WMoO6 (space group Pmm2, #25), (001) in-plane biaxial strain of +1.2%
functional: PBE
average of the two in-plane principal stresses (tension taken as positive): 4.950 GPa

Cu2O (space group Pn-3m), -1.2% biaxial strain in the (001) plane
functional: PBEsol
remark: doubtful
average of the two in-plane principal stresses (tension taken as positive): -0.098 GPa

GeSiO4 (space group I-4, #82), (110) in-plane biaxial strain of +1.5%
functional: rigid-ion Morse (force field)
remark: doubtful
average of the two in-plane principal stresses (tension taken as positive): 1.535 GPa

FePb2TaO6 (space group Fm-3m, #225), (111) in-plane biaxial strain of +2%
functional: PBEsol
average of the two in-plane principal stresses (tension taken as positive): 5.655 GPa